DFT results

| Compound | Space group | Case | observed | Functional | Result |
|---|---|---|---|---|---|
| Mg(BF4)F | C2/c | - | - | a learned potential, Reuss's bound at 300 K, on a structure that the potential relaxed and DFT didn't | MLIP-predicted bulk modulus (Reuss average) at 300 K 18.3 GPa |
| Li2Sc(HPO4)(PO4) | P2_1 | - | - | hybrid DFT (HSE06) | calculated band gap 6.96 eV |
| GdInO3 | P6_3cm | - | - | hybrid DFT (HSE06) | enthalpy of formation -2.60 eV atom⁻¹ |
| LiFeBO3 | C2/c | - | - | r²SCAN+U | D_calc 3.19 g/cm³ |
| tetragonal LiMn2O4 | - | - | LiMn2O4 (spinel, Fd-3m): density 4.2 g/cm³ | DFT (r2SCAN) | D_calc 4.35 g/cm³; energy relative to competing phases 20 meV atom⁻¹; atomization energy per atom 4.91 eV atom⁻¹; density of states at the Fermi level 0.43 per eV per atom |
| Ti3VSe6 | R-3 | - | - | r²SCAN with spin-orbit coupling in second variation | μ_orb of the most magnetic atom (r2SCAN) -0.013 μB |
| rock salt ScN | Fm-3m | - | band gap 0.9 eV | DFT (r2SCAN) | calculated band gap 0.33 eV |
| ScIn(BO3)2 | R-3 | - | - | DFT (r2SCAN) | D_calc 4.49 g/cm³; energy relative to competing phases -3 meV atom⁻¹; atomization energy per atom 6.37 eV atom⁻¹ |
| CaCo5As3 | Cmcm | - | - | DFT (r2SCAN) | enthalpy of formation -0.31 eV atom⁻¹ |
| TaNiPt2 | I4/mmm | - | - | DFT (r2SCAN) | D_calc 18.06 g/cm³; energy relative to competing phases 12 meV atom⁻¹; atomization energy per atom 6.68 eV atom⁻¹; density of states at the Fermi level 0.39 per eV per atom |
| SrNiH3 | Pm-3m | - | - | DFT (r2SCAN) | bulk modulus B0 88 GPa |
| Sr2Pt3O8 | C2/m | without spin polarization | - | DFT (r2SCAN) | volume per atom 14.1 Å³/atom |